DFT results

formula & case & method & remark & result \\
\hline
a-In-Ga-O (In:Ga = 1:1) containing an H_i defect & 180-atom sample no. 7 & HSE06 (relaxed in HSE06) + transition-state theory with r2SCAN prefactors & a learned potential made the glass; the activation energy is too high, to judge by measurements & log D$_0$ (base 10, D$_0$ in cm²/s) from the Arrhenius relation D = D$_0$ exp(-E$_a$/kT), q = +1, 100 to 400 °C -0.9 \\
V_O in low-density a-InGaZnO$_4$ (5.24 g/cm³) & 168-atom sample no. 6 & DD-PBE0 + transition-state theory with r2SCAN prefactors & a learned potential made the glass; not checked against measurements; corrected for the glass's own relaxation & log D$_0$ (base 10, D$_0$ in cm²/s) from the Arrhenius relation D = D$_0$ exp(-E$_a$/kT), q = +2, 100 to 400 °C 0.6 \\
interstitial hydrogen in amorphous indium gallium zinc oxide (In:Ga:Zn = 1:4:1) & 174-atom sample no. 6 & HSE06 (relaxed in HSE06) + transition-state theory with r2SCAN prefactors & a learned potential made the glass; the activation energy is too high, to judge by measurements & log D$_0$ (base 10, D$_0$ in cm²/s) from the Arrhenius relation D = D$_0$ exp(-E$_a$/kT), q = +1, 100 to 400 °C -1.0 \\
interstitial H in amorphous In-Ga oxide (In:Ga = 1:2) & 180-atom sample no. 8 & HSE06 + transition-state theory with r2SCAN prefactors & a learned potential made the glass; the activation energy is too high, to judge by measurements & log D$_0$ (base 10, D$_0$ in cm²/s) from the Arrhenius relation D = D$_0$ exp(-E$_a$/kT), q = +1, 100 to 400 °C -0.9 \\